The band of the O-H stretch of OH bonded to two Hf (one mode per cell) at the reacting site after the step Hf-O-H* + Hf(NMe2)4 → Hf-O-Hf(NMe2)3* + HNMe2 (earlier: HfCl4 binds at O-H and loses Cl as HCl, then H2O replaces the grafted group's Cl with OH, releasing HCl (three times)) on α-cristobalite SiO2(101) with 4.9 single silanols per nm² (1.6 nm² cell) was studied in rev-vdW-DF2 (remark: such values missed their lab check in r2SCAN+rVV10; the product may have lower forms), where its harmonic wavenumber equals 3703 cm⁻¹.
Within r2SCAN+rVV10, a gain peak (mostly the bend of NH bonded to two Si; the higher in wavenumber of 2 such) in the infrared difference spectrum (after less before, reacting groups only, field normal to the surface, 20 cm-1 line width) of the step Ru(chd)(CO)3 → Ru(chd)(CO)2* + CO (chd = 1,3-cyclohexadiene) on β-Si3N4(0001) with 6.0 NH2/nm² and 6.0 NH/nm² (simulation cell of 1.5 nm²) (remark: such values missed their lab check in r2SCAN+rVV10; the product may have lower forms) is found to have a harmonic wavenumber of 1193 cm⁻¹.
The band of the antisymmetric deformation of GeH3 bonded to Ge (4 modes per cell) at the reacting site after the step Ge2H6(g) → GeH3* + GeH3* (at two bonded surface atoms (bare Ge and bare Ge)) on Si(110) slab with H atoms on the remaining surface sites (simulation cell of 1.3 nm²) was studied in r2SCAN+rVV10 (remark: the product may have lower forms), where its intensity-weighted mean harmonic frequency equals 873 cm⁻¹ and its harmonic vibrational frequency upon H-to-D isotopic substitution equals 621 cm⁻¹.
Within rev-vdW-DF2, the band of the scissor of CH2 bonded to C and Ru (one mode per cell) at the reacting site after the step Pt(MeCp)Me3 → C9H15Pt* + H* (Pt(MeCp)Me3 dissociates at a C-H bond of the ring's methyl) on Ru(0001) with hcp-site O at one-quarter-monolayer coverage in a (2×2) arrangement (simulation cell of 1.0 nm²) (remark: such values missed their lab check in r2SCAN+rVV10; the product may have lower forms) is found to have a harmonic wavenumber of 1351 cm⁻¹.
Within r²SCAN, a pair made of a carbon atom occupying an oxygen lattice site and a tin atom occupying an indium lattice site in bixbyite In2O3 (charge 0, C1 symmetry, local vibrational mode: the only one) (remark: its lab check passed, but had no case like this) is found to have a harmonic wavenumber of 741 cm⁻¹ and a harmonic wavenumber ν̃ with the defect's carbon-12 atom replaced by carbon-13 of 715 cm⁻¹.
Within r²SCAN, Hf on Ge's site next to Si on Ge's site in alpha-quartz GeO2 in P3121 (charge 0, C1 symmetry, local vibrational mode: the 8th highest of 9, in a phonon gap) (remark: its lab check passed, but had no case like this) is found to have a harmonic wavenumber of 374 cm⁻¹ and a harmonic frequency with the defect's ²⁸Si replaced by ³⁰Si of 372 cm⁻¹.
The band of the symmetric Si-C stretch of CH3 bonded to Si (one mode per cell) at the reacting site after the step SiHMe3 → SiMe3* + H* on bare Ir(111) (1.0 nm² cell) was studied in PBEsol (remark: such values missed their lab check in r2SCAN+rVV10; the product may have lower forms), where its harmonic wavenumber equals 608 cm⁻¹.
Within HSE06 at r2SCAN's lattice, B on Si's site next to O on C's site in 4H-SiC in P63mc (4H polytype, charge +1, Cs symmetry, local vibrational mode: the 2nd highest of 2, mostly of atoms other than the defect's B and O, in a phonon gap) (remark: its lab check passed, but had no case like this) is found to have a harmonic wavenumber of 704 cm⁻¹.
Within r²SCAN, interstitial N in wurtzite AlN in P63mc (charge -3, Cs symmetry, further mode above the host's phonon bands: the only one, largest on an N with 4 Al as neighbours) is found to have a harmonic wavenumber of 1056 cm⁻¹.
Within r²SCAN, a pair made of a nitrogen atom occupying an arsenic lattice site and an oxygen atom occupying an arsenic lattice site in GaAs (charge +1, Cs symmetry, local vibrational mode: the 5th highest of 6) is found to have a harmonic wavenumber of 400 cm⁻¹ and a harmonic wavenumber after ¹⁶O → ¹⁸O isotopic substitution of the defect's oxygen of 379 cm⁻¹.
Within HSE06 at r2SCAN's lattice, a pair made of a carbon atom occupying an oxygen lattice site and a silicon atom occupying a hafnium lattice site in HfO2 in No. 29 (charge +1, at a 4-fold site of O, C1 symmetry, local vibrational mode: the 2nd highest of 4, mainly a stretch of O-Si) (remark: its lab check passed, but had no case like this) is found to have a harmonic wavenumber of 891 cm⁻¹.
Within RPBE at r2SCAN's lattice, a pair made of a lithium atom occupying a gallium lattice site and a sulfur atom occupying an oxygen lattice site in beta-Ga2O3 (charge +2, at a 6-fold site of Ga and a 4-fold site of O, C1 but nearly Cs symmetry, local vibrational mode: the 2nd highest of 2, an asymmetric O-S-O stretch) (remark: its lab check passed, but had no case like this) is found to have a harmonic wavenumber of 833 cm⁻¹.
Within r2SCAN+rVV10, the band of the rock of CH3 bonded to Si (mixed with the antisymmetric Si-C stretch of CH3 bonded to Si; the 3rd highest in wavenumber of 3 such; 2 modes per cell) at the reacting site before the step O-SiMe3* + AlMe3 → O-AlMe2* + SiMe4 (earlier: SiMe3(NMe2) binds at O-H and loses NMe2 as HNMe2) on hydroxylated α-Al2O3(0001) slab bearing 15.3 bridging OH per square nanometer of surface (simulation cell of 1.4 nm²) (remark: such values missed their lab check in r2SCAN+rVV10) is found to have an intensity-weighted mean harmonic frequency of 660 cm⁻¹.
Within rev-vdW-DF2, the band of the rock of CH3 bonded to Mo and Si (mixed with the rock of CH3 bonded to Si; the highest in wavenumber of 3 such; one mode per cell) at the reacting site after the step SiMe3(NMe2) → SiMe3* + NMe2* on bare Mo(110) surface (simulation cell of 1.1 nm²) (remark: such values missed their lab check in r2SCAN+rVV10; the product may have lower forms) is found to have a harmonic wavenumber of 827 cm⁻¹.
Within r²SCAN, a pair made of a magnesium atom occupying an indium lattice site and phosphorus on the indium site in InP (charge 0, C1 symmetry, local vibrational mode: the 3rd highest of 12 found about its light atoms) (remark: further local modes may be missing; less sure, as it changed much with one k-point; may lie within the host's longitudinal optical band) is found to have a harmonic wavenumber of 360 cm⁻¹ and a harmonic vibrational wavenumber after ²⁴Mg → ²⁶Mg substitution of the defect Mg atom of 359 cm⁻¹.
Within r2SCAN+rVV10, the band of the N-N stretch of NH2 bonded to N and Rh (mixed with the wag of NH2 bonded to N and Rh; one mode per cell) at the reacting site after the step N2H4 → NHNH2* + H* (N2H4 dissociates at a bond to H) on bare Rh(111) surface (simulation cell of 1.0 nm²) (remark: such values missed their lab check in r2SCAN+rVV10; the product may have lower forms) is found to have a harmonic wavenumber of 915 cm⁻¹ and a harmonic vibrational frequency upon H-to-D isotopic substitution of 905 cm⁻¹.